DFT results

amorphous SiO2 with 4.1 OH per nm², reaction O-H* + Y(MeCp)3 → O-Y(MeCp)2* + MeCpH (Y(MeCp)3 = tris(methylcyclopentadienyl)yttrium), 1.45 nm² cell by HSE06-D3(BJ)//r2SCAN+rVV10 (remark: not checked against measurements; one patch of a glass that a learned potential made; the slab has a lower form) => E(adsorbed products) − E(separated reactants) -1.79 eV, reaction energy from the separated reactants to the separated products -0.91 eV, ΔE, separated reactants → separated products, annealed surface -1.40 eV, byproduct desorption energy, E$_{des}$ 0.88 eV
bare TiN(100), reaction MoO2Cl2 → MoO2Cl* + Cl* at a full inhibitor layer of 1,2-ethanedithiol (bound by ethanedithiol → C2H5S2* + ½ H2; 3.4 per nm²), 1.78 nm² cell by optB88-vdW//r2SCAN+rVV10 (remark: not checked against measurements; the inhibitors move aside, over an unknown barrier; the reference layer relaxed to a lower form) => E(adsorbed products) − E(separated reactants) -1.14 eV
(0001) face of ruthenium with atomic oxygen adsorbed in one of every four hcp hollows (2×2 periodicity), reaction Hf(OtBu)4 → Hf(OtBu)3* + OtBu* (Hf(OtBu)4 = tetrakis(tert-butoxo)hafnium), surface cell area 1.76 nm² by r2SCAN+rVV10 (remark: not checked against measurements) => reaction energy to the adsorbed products relative to the separated reactants (annealed surface) -3.07 eV
Si(110) surface with each topmost Si atom capped by one hydrogen atom, reaction Ru(tmm)(CO)3 → Ru(tmm)(CO)2* + CO (Ru(tmm)(CO)3 = tricarbonyl(trimethylenemethane)ruthenium), surface cell area 1.25 nm² by optB88-vdW//r2SCAN+rVV10 (remark: not checked against measurements) => E(adsorbed products) − E(separated reactants) 0.44 eV, reaction energy from the separated reactants to the separated products 0.64 eV, byproduct desorption energy, E$_{des}$ 0.19 eV
amorphous HfO$_{2}$ with 6.7 OH/nm², reaction [C6H6O3P]* + HfCl4 → Cl* + [C6H6O3P]HfCl3* at a full inhibitor layer of phenylphosphonic acid (bound by PhPO3H2 + OH* → PC6H5O3* + H* + H2O; 3.3 per nm²), surface cell area 1.19 nm² by r2SCAN+rVV10 (remark: not checked against measurements; in the adsorbed product the ligand only bridges to the surface; one patch of a glass that a learned potential made) => E(adsorbed products) − E(separated reactants) -1.28 eV
W(110) (clean surface), reaction CH3S* + H2O → MeSH + OH* at a full inhibitor layer of methanethiol (bound by MeSH → CH3S* + ½ H2; 8.1 per nm²), surface cell area 1.48 nm² by optB88-vdW//r2SCAN+rVV10 (remark: r2SCAN+rVV10 missed its lab check on layers' densities and losses; other bonds change too) => reaction energy from the separated reactants to the separated products 0.68 eV
bare Cu(111), reaction Cu(dmap)2 → C10H23CuN2O2* + H* (by C-H scission; Cu(dmap)2 = bis(1-dimethylamino-2-propoxo)copper), 1.48 nm² cell by r2SCAN+rVV10 (remark: not checked against measurements) => reaction energy to the adsorbed products relative to the separated reactants (annealed surface) -2.31 eV
OH-covered wurtzite CoO(0001) (5.7 bridging OH/nm²) as a model for the native oxide on Co, reaction Ru(tmm)(CO)3 → C7H5O3Ru* + H* (by C-H scission, and then H2O leaves to the gas; Ru(tmm)(CO)3 = tricarbonyl(trimethylenemethane)ruthenium) at a full inhibitor layer of aniline (bound by aniline + OH* → C6H6N* + H2O; 3.6 per nm²), surface cell area 1.40 nm² by r2SCAN+rVV10 (remark: not checked against measurements; other bonds change too) => E(adsorbed products) − E(separated reactants) 1.00 eV